DFT results

β-trisilicon tetranitride, Sb<sub>Si</sub> center, charge 0, spin 1/2, about Cs symmetry, nucleus: Sb with 4 N at 1.99 to 2.03 Å, part of the defect and with the most spin by HSE06 hybrid DFT (remark: this charge is never the stable one) → f-projected spin magnetization within the atom's PAW sphere 0.023 electrons
baddeleyite (zirconium(IV) oxide), C<sub>O</sub> center, charge +2, spin 1, on the O site with 3 Zr at a mean 2.09 Å, about C1 symmetry, nucleus: Zr with 6 O at 2.03 to 2.32 Å and 1 C at 2.44 Å, 2.44 Å from the atom with the most spin by HSE06 hybrid DFT (remark: this charge is never the stable one; the ground state is unsure) → f-projected spin magnetization within the atom's PAW sphere 0.002 electrons
monoclinic indium gallium zinc oxide [P2/m, no. 10], Sb<sub>Ga</sub> center, Ga and Zn ordered in rows, charge +1, spin 1/2, about Cs symmetry, nucleus: Sb with 5 O at 1.94 to 2.15 Å, part of the defect and with the most spin by HSE06 hybrid DFT (remark: this charge is never the stable one) → f-projected spin magnetization within the atom's PAW sphere 0.017 electrons
sinoite (disilicon dinitride oxide), Sb<sub>Si</sub> center, charge 0, spin 1/2, about C1 symmetry, nucleus: Sb with 1 O at 1.98 Å and 3 N at 1.99 to 2.02 Å, part of the defect and with the most spin by HSE06 hybrid DFT → f-projected spin magnetization within the atom's PAW sphere 0.018 electrons